DFT results

rhombohedral FeLiO6Pb2 (R3)
functional: r2SCAN+rVV10
density of states within about 0.2 eV of the Fermi level: 0.267 states/eV per atom
spin polarisation near the Fermi level: -73.08 %
largest spin moment on one atom: 1.386 μB